First-principles data

rSCAN run on Sn (elemental tin) [#221] (remark: doubtful) finished: D(E) averaged from about 0.2 eV below to about 0.2 eV above EF = 0.549 states/eV per atom
r²SCAN run on MgSnAs2 [#46], at the lattice parameters of MgSnSb2 finished: D(E) averaged from about 0.2 eV below to about 0.2 eV above EF = 0.443 states/eV per atom
WC+SOC run on Te (tellurium) [#221], ε_[110] = -2%, uniaxial finished: D(E) averaged from about 0.2 eV below to about 0.2 eV above EF = 0.579 states/eV per atom, mean magnitude of the group velocity on the Fermi surface = 14.18 10⁵ m/s
PW91 run on Sn3P2S3 [#189] finished: D(E) averaged from about 0.2 eV below to about 0.2 eV above EF = 0.510 states/eV per atom
PBE run on Fe2Ru3Ni3 [#47] finished: D(E) averaged from about 0.2 eV below to about 0.2 eV above EF = 1.087 states/eV per atom, DOS spin polarization near EF = 1.78 %, largest on-site spin moment = 2.379 Bohr magnetons
LDA run on MnP-type platinum monogermanide, -1.2% (001) biaxial strain finished: D(E) averaged from about 0.2 eV below to about 0.2 eV above EF = 0.253 states/eV per atom
r²SCAN run on SnSb (tin antimonide) [#191], under an applied pressure of 3 GPa finished: D(E) averaged from about 0.2 eV below to about 0.2 eV above EF = 0.470 states/eV per atom, mean magnitude of the group velocity on the Fermi surface = 14.37 10⁵ m/s
PBEsol run on CaF2-type nickel disilicide, -2.4% (110) biaxial strain finished: D(E) averaged from about 0.2 eV below to about 0.2 eV above EF = 0.293 states/eV per atom, mean magnitude of the group velocity on the Fermi surface = 6.380 10⁵ m/s, E_strain = 12.18 meV atom⁻¹, mean in-plane normal stress in the tension-positive convention = -6.205 GPa